{"formula": "Zn8CdSe9", "sg": "Cm", "case": "middle pair", "xc": "DFT-r2SCAN", "interaction energy of the pair (negative for attraction) [eV]": -0.058}
{"formula": "Mo₆S₇Br", "sg": "No. 148", "case": "distant pair", "xc": "BEEF-vdW", "remark": "doubtful: it includes the strain energy of another functional's geometry", "interaction energy of the pair (negative for attraction) [eV]": -0.083}